Calculated properties

compound	symmetry	case	theory	nearest-neighbor Be-P distance (charge state -1) [Å]	off-center distance of the Be dopant, charge state -1 [Å]
GaAl₃P₄	#215	Be_Ga center, chemically ordered alloy	r2SCAN	2.23	0.00
InAlP₂	#115	Be_In center	DD-RSH-CAM	2.25	0.01